DFT (r2SCAN) gives Cu substituting for Si at the C-core basal-plane 30° Shockley partial in SiC (silicon carbide) [P6_3mc, #186] (4H polytype, Burgers vector 1/3⟨1-100⟩, line along ⟨11-20⟩, glide plane (0001), core structure: glide set, with its core atoms paired along the line, one defect per 12.3 Å of line) (remark: this method missed its lab check in Si) an Eb to the dislocation (Eb > 0 attractive), EF − E_VBM = 0.44 eV of 1.67 eV and an Eb to the dislocation (Eb > 0 attractive), EF − E_VBM = 1.85 eV of 1.58 eV. dielectric-dependent r2SCAN hybrid on r2SCAN geometries gives silicon interstitial at the 90° Shockley partial in Si (silicon) [Fd-3m, #227] (Burgers vector 1/6⟨112⟩, line along ⟨110⟩, glide plane (111), core structure: glide set, with the double-period reconstruction, one defect per 15.4 Å of line) (remark: the same calculation in r2SCAN missed its lab check) a defect–dislocation binding energy at midgap EF, q = 0 at the core and q = +2 in the bulk, positive for attraction of 2.12 eV. DFT (r2SCAN) predicts that As-site C impurity at the Lomer edge dislocation with Ga core in GaAs (gallium arsenide) [F-43m, #216] (Burgers vector 1/2⟨110⟩, line along ⟨110⟩, glide plane (001), core structure: 5/7 ring, one defect per 16.0 Å of line) (remark: this method missed its lab check in Si; the clean dislocation would itself be charged; includes the potential of a charged line, which depends on the cell; the crystal between the cell's cores is strongly sheared) has a binding energy to the dislocation in charge state -1 (positive = attractive) of 0.42 eV.